DFT results

PdNiGeSi [Pm, No. 6] by DFT (PBEsol) => volume 13.8 Å³ per atom